First-principles data

Compound & Space group & Theory & Atomic volume [A^3/atom] \\
\hline
RhAl$_{2}$Au$_{3}$S$_{6}$ & #12 & r²SCAN & 19.1 \\